Computed values

According to r2SCAN+rVV10, an ultrathin sheet of LiC12 (remark: doubtful: it includes the strain energy of another functional's geometry) has a formation energy per atom of -0.05 eV/atom. At the MACE-MPA-0 (machine-learned potential) level, Ti2InAl (P4/mmm) (+0.8% biaxial strain in the (100) plane) shows a strain energy E_s of 1.523 meV/atom and an avg. in-plane stress (+ = tension) of 1.718 GPa. According to HSE, TaSn2S3Te2Se (Cm) has a calculated bandgap of 0.00 eV. At the LAK level, In3GaN2As2 (Pmm2) shows a DOS within ~0.2 eV of E_F of 0.111 states/eV per atom. At the HISS+SOC level, ScZr4TiPb4 (P4/m) shows a calculated bandgap of 0.00 eV. According to r2SCAN+D3(BJ), Zr2WVS8 (Pmm2) has an atomic volume of 19.9 Å3/atom. At the r2SCAN+rVV10 level, HfSnSeTe3 (Pm) shows an average distance from the Sn site to its 6 nearest neighbors of 2.948 Å. At the GGA-PBEsol level, Cu5Co7 (P3m1) shows a cell length a of 2.465 Å, a c-axis lattice parameter of 24.53 Å, a mass density of 9.392 g/cm^3 and a ⟨d_NN⟩ of 2.442 Å.